DFT results

FeCoPd in I4mm, (100) surface, 7.2 Å film by PBE => average DOS within approximately ±0.2 eV of the Fermi level 0.868 states/eV per atom, spin polarization P close to the Fermi level -65.46 %, largest on-site spin moment 3.005 μB
ZnCd4S4Se in Cm by r²SCAN => hole eff. mass (directional harmonic avg.) 0.383 m_e, excess enthalpy over a mechanical mixture of Imm2 Cd5S4Se and Imm2 Zn5S4Se 10.79 meV per atom
zirconium carbide ZrC, slab model of the (001) surface, roughly 9 Å in thickness, outermost Zr sites occupied by Hf by RPBE => work function Φ 3.7 eV
C3 Nb1 Si2 in P3m1, N_C center (next to 1 Nb and 3 Si), 1 out of 12 by PW91 (remark: doubtful: it includes the strain energy of another functional's geometry) => energy of substitution -1.5 eV